Task: estimate the PBEsol result for a single Mo adatom on two layers of pseudomorphic W on Ru(0001) (remark: the same calculation in r2SCAN+rVV10 missed its lab check on metal adatoms; probably depends on the cell's size; the added element's arrangement is assumed).
Answer: adsorption energy from the free atom (negative if bound) -5.927 eV

Q: What does PBEsol on HSE06 geometries give for Na on the Ga site in zincblende gallium arsenide (charge -1, spin 1/2, about C3v symmetry, nucleus: Ga with 4 As at 2.44 to 2.45 Å, 5.84 Å from the atom with the most spin, mean of 3 alike)?
A: The net spin on the atom (in its Voronoi cell) is 0.011 electrons.

Q: What does HSE06//r2SCAN+rVV10 give for the removal of one surface atom as GeH3(g) on Ge(110), with one H on each top Ge atom, after adsorbing 1.5 HCl per nm² (1.36 nm² cell) (remark: not checked against measurements; a rebuilt layer, which a real surface needn't reach; an upper bound)?
A: The removal energy (at the easiest site found, with any ligands taken from the surface) is 2.56 eV.

Q: What does r2SCAN+rVV10 give for one Ar atom in vitreous La$_{2}$Si$_{2}$O$_{7}$ (static, min.-energy site, 1 cell, d(center–nearest atom) = 2.89 Å in pristine glass, min. contact d(Ar···O) = 2.99 Å) (remark: a learned potential made the glass)?
A: The harmonic wavenumber of the guest with the glass held still (highest mode) is 130 cm-1, the harmonic wavenumber of the guest with the glass held still (2nd highest mode) is 120 cm-1 and the harmonic wavenumber of the guest with the glass held still (3rd highest mode) is 90 cm-1.

Q: What does r2SCAN+rVV10//rev-vdW-DF2 give for CH$_{3}$CC adsorbed on CsCl-type RuSi(110), Ru/Si termination, Si precoverage 14.4 nm⁻² (simulation cell of 0.97 nm² in the surface plane) (remark: the same calculation in rev-vdW-DF2 missed its lab check on clean surfaces)?
A: The formation energy (against CH4(g) and H2(g)) is 3.97 eV and the change in adsorption energy from the clean surface (positive if weaker) is 0.06 eV.

Task: estimate the r2SCAN+rVV10 result for the band of the Ga-F stretch of F bonded to Ga and W (mixed with the Zn-O stretch of OH bonded to two Zn; one mode per cell) at the reacting site before the step O-H* + O-WF5* → (O)2WF4* + HF (earlier: WF6 binds at O-H and loses F as HF) on amorphous InGaZnO$_{4}$ with a surface OH density of 6.9 nm⁻² (lateral cell size 1.2 nm²) (remark: such values missed their lab check in r2SCAN+rVV10; one small patch, and a learned potential made the glass; less sure, as it couples to atoms that were held).
Answer: harmonic wavenumber 470 cm-1 and harmonic wavenumber with D in place of H 471 cm-1

Task: estimate the r2SCAN result for an In atom (bonded to 5 O; 2.86 Å from the defect) at an O vacancy holding two H (charge +2; as one H on metal and a hydroxyl; the missing O was bonded to 3 In; nearest metals In at 2.0 Å, In at 2.3 Å, In at 2.7 Å, Zn at 2.8 Å and In at 3.5 Å) in amorphous In-Zn-O with In:Zn = 5:1 (remark: such values missed their lab check, which had only other elements; a learned potential made the glass).
Answer: quadrupole coupling C_Q of ¹¹⁵In 203 MHz and field-gradient asymmetry η 0.57

Q: What does r2SCAN+rVV10 give for an unsupported (110) slab of rutile GeO$_{2}$ (space group P42/mnm) containing 6 cation layers ((2×1) slab cell, clean, 2 Sc-for-Ge substitution and 1 V_O per 36 Å² surface unit cell, dopants at the slab centre) (remark: not checked against measurements)?
A: The mean change on doping in the bond vectors of cation layer 1 (counted from the surface, mean of both faces) is 0.01 Å, the mean change on doping in the bond vectors of cation layer 2 (counted from the surface, mean of both faces) is 0.04 Å and the mean change on doping in the bond vectors of cation layer 3 (counted from the surface, mean of both faces) is 0.32 Å.

Task: estimate the DD-RSH-CAM result for Ca on the Al site in rhombohedral perovskite lanthanum aluminate (remark: a further charge may be stable; this method missed its lab check).
Answer: lowest stable charge -1 e

Task: estimate the DD-r2SCAN result for a pair made of Ga on the Al site and an Al vacancy in wurtzite aluminum nitride (net magnetization 3 μB (q = 0), 2 μB (q = -1)) (remark: such values missed their lab check).
Answer: emission width at 0 K (hole capture at charge -1) 0.49 eV

Q: What does HSE06 give for B on Si's site next to interstitial K in alpha-quartz SiO2 [P3221] (charge +1, spin 1/2, about C1 symmetry, nucleus: K with 7 O at 2.44 to 2.93 Å, part of the defect, 2.44 Å from the atom with the most spin) (remark: the isotropic part lacks core polarization)?
A: The principal ³⁹K hyperfine value (smallest in size) is -1.40 MHz, the principal ³⁹K hyperfine value (middle in size) is -1.61 MHz and the principal ³⁹K hyperfine value (largest in size) is -1.78 MHz.

Q: What does LAK on r2SCAN geometries give for a Zn atom (bonded to 4 O; 3.99 Å from the defect) at an O vacancy with one H 3.4 Å away (charge -1; as H on metal; the missing O was bonded to 3 In and 1 Zn; the metals nearest to the vacant site are Zn at 1.6 Å, In at 1.9 Å, In at 1.9 Å, In at 2.8 Å and In at 3.4 Å) in amorphous In-Zn oxide (In:Zn = 1:1) (remark: such values missed their lab check; a learned potential made the glass; it may ionize in a larger cell; metals trap two of the electrons, and in HSE06 such forms are almost never as stable as charge +1; the sign means little, as η is near 1)?
A: The quadrupole coupling C_Q of ⁶⁷Zn is 16.3 MHz.

Task: estimate the HSE06 result for Ta on the Ti site in rhombohedral barium titanate [No. 160] (remark: a further charge may be stable; this method missed its lab check).
Answer: highest stable charge 1 e and lowest stable charge 0.00 e

Task: estimate the r2SCAN+rVV10 result for antipolar orthorhombic (Pbca) Hf0.5Zr0.5O2 with Er on 6.25% of the cation sites and compensating vacancies on 1.56% of the O sites (clamped to the polar phase's (111) plane at +2% biaxial strain, in its own lowest orientation, one quasi-random Hf15Zr15Er2O63 cell) (remark: not checked against measurements).
Answer: shortest edge of the pseudocubic cell 5.078 Å, middle edge of the pseudocubic cell 5.132 Å and longest edge of the pseudocubic cell 5.288 Å

Task: estimate the r2SCAN+rVV10 result for one He atom in amorphous Hf2Si2O5N2 (at one cell's lowest site, centred 2.6 Å from the nearest atom of the undisturbed glass, closest contact He to O 2.64 Å, at rest) (remark: a learned potential made the glass).
Answer: harmonic wavenumber of the guest with the glass held still (highest mode) 280 cm-1, harmonic wavenumber of the guest with the glass held still (2nd highest mode) 140 cm-1 and harmonic wavenumber of the guest with the glass held still (3rd highest mode) 100 cm-1

Task: estimate the G₀W₀@r2SCAN + r2SCAN relaxation energies result for Rh on the Ce site in ceria (CeO$_{2}$) (remark: less sure for a partly filled d or f shell; r2SCAN misplaces the host's 4f levels; the host's gap may be too narrow; not converged with the cell's size; not checked against measurements).
Answer: transition level above valence band (+1/0) 1.74 eV and transition level above valence band (0/-1) 1.97 eV